Formula & Space group & Case & Method & Result \\
\hline
Cd3HgSe2Te2 & Amm2, no. 38 & - & r2SCAN & lattice constant a 4.504 Å; lattice constant b 9.001 Å; lattice constant c 12.66 Å \\
CN & Pnnm, no. 58 & Al dopant on a N site, 1 in every 16 substituted & HSE06 & lattice constant a 3.901 Å; lattice constant b 5.424 Å; lattice constant c 2.397 Å; mean distance from the doped site to its 3 nearest neighbours 1.871 Å; change in volume per atom 4.455 % \\